AlRu2MoN4 (P3m1), using the CrRu2MoN4 cell parameters by r2SCAN meta-GGA -> DOS near EF (about ±0.2 eV) 0.558 states/eV per atom